Computed values

r²SCAN+rVV10 gives the etch step (*NH)2(*O)SiF + HF(g) + H2O(g) → (*NH)2SiF2 + *OH + H2O(g) (HF breaking the Si-O back bond, with H2O as the proton's relay) on amorphous Si2N2O with 1.7 NH2, 3.4 OH and 3.4 NH per nm² (at the Si that starts bonded to F at 1.59, O at 1.64, N at 1.69 and N at 1.71 Å, whose 1.64 Å bond breaks, 1.18 nm² cell) (remark: one patch of a glass that a learned potential made; one site of one small amorphous model; the surface is metastable, as it has a lower form) a transition-state imaginary frequency ν‡ (lower limit) of 221 cm^-1.

r²SCAN ΔSCF gives As on Si's site next to interstitial H in α-quartz SiO2 [P3221] (charge 0, atom: O with 1 H at 0.97 Å and 1 Si at 1.60 Å, 1.0 Å from the defect) (remark: such values missed their lab check) an O 1s XPS chemical shift relative to the defect-free host of -0.64 eV, an initial-state O 1s binding-energy shift with respect to the pristine crystal of -0.82 eV and a ΔEB(O 1s) due to final-state effects (vs. the pristine host) of 0.18 eV.